* bare TiN(100), surface Ti atom (bonded to 5 N, and to N of the adsorbate; 0.1 Å below the adsorbate-free surface's top heavy atom) beside intact adsorbed N2, coverage 0.86 per nm²: RPBE ΔSCF on r²SCAN+rVV10 geometries (remark: its lab check passed, but had no case like this) core-level Ti 2p3/2 binding-energy shift (relative to the substrate's own line) -0.06 eV
* bare, unpassivated (001) surface of the C54 polymorph of TiSi2, surface Ti atom (bonded to 8 Si, and to Xe of the adsorbate; 0.1 Å below the adsorbate-free surface's top heavy atom) beside reacted XeF2 (split into Xe (on Ti) and 2 × F (on Ti)), coverage 0.64 per nm²: PBEsol ΔSCF on r²SCAN+rVV10 geometries (remark: its lab check passed, but had no case like this; the thin slab distorts; the surface is metastable, as it has a lower form; other products may be lower) core-level Ti 2p3/2 binding-energy shift (relative to the substrate's own line) 0.32 eV
* bare anatase-phase TiO2 (101) substrate, surface Ti atom (bonded to 7 O; 1.4 Å below the adsorbate-free surface's top heavy atom) beside reacted F2 (split into 2 × F (on Ti)), coverage 0.86 per nm²: r²SCAN ΔSCF on r²SCAN+rVV10 geometries (remark: its lab check passed, but had no case like this; other products may be lower; less sure for a transition metal in a compound) core-level Ti 2p3/2 binding-energy shift (relative to the substrate's own line) 0.13 eV, initial-state part of the Ti 2p3/2 shift (relative to the substrate's own line) 0.03 eV, final-state (screening) part of the Ti 2p3/2 shift (relative to the substrate's own line) 0.10 eV